First-principles data

## WMo (space group Cmme), +0.8% biaxial strain in the (001) plane
DFT (PBEsol) results
lattice constant a: 3.164 Å
lattice constant b: 4.481 Å
lattice constant c: 8.830 Å
density: 14.84 g/cm³
mean distance to the nearest neighbour: 2.710 Å
shortest distance from W to its first shell of neighbours: 2.716 Å

## V2Nb3TaN6 (space group P3m1, no. 156), +0.75% biaxial strain in the (0001) plane
r2SCAN meta-GGA results
lattice constant a: 2.913 Å
lattice constant c: 16.76 Å
density: 8.703 g/cm³
mean distance to the nearest neighbour: 2.176 Å
shortest distance from Ta to its first shell of neighbours: 2.211 Å
longest distance from Ta to its first shell of neighbours: 2.213 Å

## Nb2WC3 (space group P-3m1, no. 164), +1% biaxial strain in the (0001) plane
DFT (PBE) results
lattice constant a: 3.176 Å
lattice constant c: 7.637 Å
density: 10.10 g/cm³
mean distance to the nearest neighbour: 2.222 Å
shortest distance from W to its first shell of neighbours: 2.203 Å
longest distance from W to its first shell of neighbours: 2.203 Å

## TiCrCN (space group Cm, no. 8)
DFT (PBEsol) results
lattice constant a: 5.062 Å
lattice constant b: 2.991 Å
lattice constant c: 5.044 Å
density: 5.825 g/cm³
mean distance to the nearest neighbour: 2.052 Å
β of the conventional cell: 110.0 °